intermetallic Ba$_2$CaPd$_3$Bi$_4$ (P$\bar{4}$m2), neutral Ba vacancy defect, 30-atom supercell, elemental reference states by MACE-MPA-0 (machine-learned potential) -> defect formation energy 3.22 eV
ZrCr$_6$Ge$_6$ (zirconium chromium germanide) (P6/mmm), neutral C in an interstitial position, 39-atom supercell, elemental reference states by LDA (remark: doubtful: it includes the strain energy of another functional's geometry) -> defect formation energy 1.99 eV
Ta$_2$Nb$_4$C$_3$ (tantalum niobium carbide) (Cm), neutral Nb vacancy defect (site 3 of 4), 27-atom supercell, elemental reference states by HSE06 (remark: doubtful: it includes the strain energy of another functional's geometry) -> defect formation energy 5.64 eV
Zn$_5$CdS$_5$Se (Cm), neutral S vacancy defect (site 4 of 5), 36-atom supercell, elemental reference states by HSE06 -> defect formation energy 3.98 eV